Br1 Cl1 Cu1 Li4 N1 [Imm2, orthorhombic], +1% biaxial strain parallel to (010) by DFT-r2SCAN → atomic volume 16.6 A^3/atom
Ga1 Rh7 [Fm3̄m, cubic], uniaxial strain ε = +2.4% along [001] by PET-MAD-S 1.6 (machine-learned potential) → atomic volume 13.8 A^3/atom